{"compound": "CuLa3N", "space_group": "No. 62", "method": "r2SCAN", "calculated band gap Eg [eV]": 0.00}
{"compound": "NiAs-type TiSe", "space_group": "P63/mmc", "method": "HSE06", "calculated band gap Eg [eV]": 0.00}
{"compound": "Rb2PbCd2Te4", "space_group": "C2/m", "method": "HSE06", "calculated band gap Eg [eV]": 1.84}
{"compound": "SrRh4Zn8", "space_group": "I4/mmm", "method": "r2SCAN", "calculated band gap Eg [eV]": 0.00}
{"compound": "SnNa4S4", "space_group": "No. 114", "method": "HSE06", "calculated band gap Eg [eV]": 3.20, "measured": "SnNa4S4 (tetragonal, second modification): band gap 3.25 eV"}
{"compound": "AgTi3N", "space_group": "No. 63", "method": "r2SCAN", "calculated band gap Eg [eV]": 0.00}
{"compound": "V3Sr2O9", "space_group": "No. 14", "method": "r²SCAN+U", "calculated band gap Eg [eV]": 1.57}
{"compound": "Bi2O5B", "space_group": "No. 36", "method": "HSE06", "calculated band gap Eg [eV]": 0.00}
{"compound": "TcAgSr2O6", "space_group": "No. 14", "method": "HSE06", "calculated band gap Eg [eV]": 1.36}
{"compound": "IrSnAgS3", "space_group": "No. 63", "method": "r2SCAN", "calculated band gap Eg [eV]": 0.00}
{"compound": "SnPd4SrAs2", "space_group": "No. 123", "method": "HSE06", "calculated band gap Eg [eV]": 0.00}
{"compound": "Ga2Se3O12", "space_group": "No. 148", "method": "HSE06", "calculated band gap Eg [eV]": 4.92}